Formula  Space group  System  Functional  Shear elastic modulus [GPa]  Young's modulus [GPa]  expt.
As  Pm-3m  no spin  r2SCAN meta-GGA  51.6  129  As (R-3m): Young's modulus 39 GPa
Re2Sc2B2C  C2/m  -  r2SCAN meta-GGA  123  311  -
Nb2ZrC2  Immm  -  r2SCAN meta-GGA  135  332  -
BaCaZr8P12O48  P-1  -  r2SCAN+rVV10  44  103  -